{"compound": "Zn₂PdHf", "space_group": "F4̄3m", "method": "r2SCAN", "average atomic basin volume of hafnium from Bader analysis [Å³]": 13.8, "average atomic basin volume of palladium from Bader analysis [Å³]": 20.2, "average atomic basin volume of zinc from Bader analysis [Å³]": 14.6}
{"compound": "EuNaP₂S₆", "space_group": "P1̄", "method": "r2SCAN", "average atomic basin volume of sodium from Bader analysis [Å³]": 10.6, "average atomic basin volume of europium from Bader analysis [Å³]": 18.2, "average atomic basin volume of phosphorus from Bader analysis [Å³]": 10.6, "average atomic basin volume of sulfur from Bader analysis [Å³]": 31.1}
{"compound": "Nb₄CrC₂S₄", "space_group": "P2/m", "method": "r2SCAN", "average atomic basin volume of chromium from Bader analysis [Å³]": 9.9, "average atomic basin volume of niobium from Bader analysis [Å³]": 11.8, "average atomic basin volume of carbon from Bader analysis [Å³]": 11.9, "average atomic basin volume of sulfur from Bader analysis [Å³]": 21.1}
{"compound": "vacancy-ordered double perovskite rubidium hexabromostannate", "space_group": "Fm3̄m", "method": "r²SCAN+rVV10", "average atomic basin volume of rubidium from Bader analysis [Å³]": 29.2, "average atomic basin volume of tin from Bader analysis [Å³]": 14.3, "average atomic basin volume of bromine from Bader analysis [Å³]": 37.3}
{"compound": "GaCuPtMn", "space_group": "F4̄3m", "method": "r2SCAN", "average atomic basin volume of manganese from Bader analysis [Å³]": 11.1, "average atomic basin volume of platinum from Bader analysis [Å³]": 20.0, "average atomic basin volume of copper from Bader analysis [Å³]": 11.6, "average atomic basin volume of gallium from Bader analysis [Å³]": 12.4}
{"compound": "ZrNa₂GeS₅", "space_group": "Cmc2₁", "method": "r2SCAN", "average atomic basin volume of sodium from Bader analysis [Å³]": 9.9, "average atomic basin volume of zirconium from Bader analysis [Å³]": 12.9, "average atomic basin volume of germanium from Bader analysis [Å³]": 13.2, "average atomic basin volume of sulfur from Bader analysis [Å³]": 31.6}
{"compound": "AgRh₃Sr₂Sb₄", "space_group": "P4̄m2", "method": "r2SCAN", "average atomic basin volume of strontium from Bader analysis [Å³]": 19.1, "average atomic basin volume of rhodium from Bader analysis [Å³]": 22.7, "average atomic basin volume of silver from Bader analysis [Å³]": 21.0, "average atomic basin volume of antimony from Bader analysis [Å³]": 25.5}
{"compound": "TlCs₂Cl₃", "space_group": "R3̄c", "method": "r²SCAN+rVV10", "average atomic basin volume of cesium from Bader analysis [Å³]": 37.7, "average atomic basin volume of thallium from Bader analysis [Å³]": 34.4, "average atomic basin volume of chlorine from Bader analysis [Å³]": 37.0}
{"compound": "Ni₄Ca₂Ge₃Sb", "space_group": "P4̄m2", "method": "r2SCAN", "average atomic basin volume of calcium from Bader analysis [Å³]": 13.3, "average atomic basin volume of nickel from Bader analysis [Å³]": 15.6, "average atomic basin volume of germanium from Bader analysis [Å³]": 19.5, "average atomic basin volume of antimony from Bader analysis [Å³]": 22.6}
{"compound": "Mg3Ga5", "space_group": "Cmcm", "method": "r2SCAN", "average atomic basin volume of magnesium from Bader analysis [Å³]": 7.3, "average atomic basin volume of gallium from Bader analysis [Å³]": 26.0}
{"compound": "GaK₃S₃", "space_group": "P2₁/c", "method": "r²SCAN+rVV10", "average atomic basin volume of potassium from Bader analysis [Å³]": 21.9, "average atomic basin volume of gallium from Bader analysis [Å³]": 12.4, "average atomic basin volume of sulfur from Bader analysis [Å³]": 37.1}
{"compound": "C₁₆H₂₀Cl₂FeMnN₆O₂", "space_group": "P1̄", "method": "r²SCAN+rVV10", "average atomic basin volume of chlorine from Bader analysis [Å³]": 31.0}